Computed values

At the PBEsol level, NaHSe in Ama2 shows a calculated minimum direct band gap of 2.573 eV.